Calculated properties

Mg4GaSb (R-3m) was studied in LAK (remark: doubtful: it includes the strain energy of another functional's geometry), where its formation enthalpy equals -0.2 eV atom⁻¹.